Calculated properties

crystal & space group & case & method & remark & result \\
\hline
Li6FeCl8 & Fm-3m & Br substituting for Cl (6-fold site), 12.5% Br & r2SCAN & - & spin polarisation near the Fermi level -100 %; net spin moment of the cell 4 μB; largest spin moment on one atom 3.606 μB \\
TaW2MoN4 & P-6m2 & C substituting for N (next to 3 Mo and 3 W), 1 in 16 & r2SCAN & - & density of states within about 0.4 eV of the Fermi level 0.286 states/eV per atom \\
Mo3SnS7Te & P3m1 & Sc substituting for Mo (site 1 of 3), 1 in 9 & N12 & doubtful: it includes the strain energy of another functional's geometry & substitution energy -0.29 eV \\
Y5Si3 & P63/mcm & Sb substituting for Si, 1 in 12 & LDA & doubtful: it includes the strain energy of another functional's geometry & substitution energy -0.83 eV \\
Ca3Pd4Al4 & I-42m, no. 121 & Ni_{Pd} center, substituted fraction x = 1/12 & MACE-MPA-0 (machine-learned potential) & - & substitution energy 0.98 eV \\
CuAg3Zn2Ge2Se8 & C2, no. 5 & - & r2SCAN & - & density 5.586 g/cm³; mean distance to the nearest neighbour 2.446 Å; lattice constant a 7.992 Å; lattice constant b 12.04 Å; lattice constant c 7.998 Å; β of the conventional cell 90.03 ° \\
Ni2GeO4 & I41/amd, no. 141 & Si_{Ge} center, substituted fraction x = 1/4 & PBEsol+DMFT & - & largest lasting moment of a d shell in the paramagnet 1.874 μB; largest instantaneous moment of a d shell 1.907 μB \\
Mg7Ga4 & P-6m2 & - & r2SCAN & - & density of states within about 0.4 eV of the Fermi level 0.279 states/eV per atom \\